Calculated properties

formula; system; functional; remark; result
Sc in place of one Rh atom 1.2 Å below the Rh(110) surface; -; rev-vdW-DF2; this method missed its lab check on pure metals; substitutional formation energy E_form (Sc supplied by solid scandium, Rh removed to solid rhodium) -2.49 eV
O-substituted N dangling bond (two Si and one Ga back-bond) near the interface of Si3N4 grown on the polar faces of Al0.25Ga0.75N; a-Si3N4, 1.4 Å from interface 1 on metal-polar Al0.25Ga0.75N(0001); HSE06; "one site in one model; one charge is only metastable; the glass itself may hold the carrier; the defect moves or rebonds away from this site; this method missed its lab check"; 0/-1 trap level above the Al0.25Ga0.75N valence band edge 4.16 eV
polar orthorhombic Hf0.75Zr0.25O2 with Si substituting for 3.12% of the cations; fully relaxed, one Hf23Zr8SiO64 SQS, uniform shift-across (SA) switching path through Pbcm, O passing through the cation planes; HSE06 on r2SCAN+rVV10 geometries; -; computed bandgap energy (at the transition state) 5.57 eV
amorphous Si3N4 with 4.3 NH2/nm² and 4.3 NH/nm²; "band of the antisymmetric C-H stretch of CH3 bonded to N (the 2nd highest in wavenumber of 3 such; 4 modes per cell) at the reacting site after the step N-H* + Hf(NMe2)4 → N-Hf(NMe2)3* + HNMe2, 1.2 nm² surface cell"; PBEsol; "not checked against measurements; one small patch, and a learned potential made the glass; the product may have lower forms"; IR band intensity per simulation cell (electric field along the surface normal) 11 km/mol